DFT results

We ran r²SCAN+rVV10 on diethyl disulfide adsorbed on Mo(110) (clean surface) (in-plane cell area 1.12 nm²) and found that its shortest distance from the molecule's S to the surface's Mo is 2.38 Å, its elongation of the molecule's most stretched S-S bond on adsorption is 14 % and its net Bader charge of the adsorbed molecule is -0.58 e.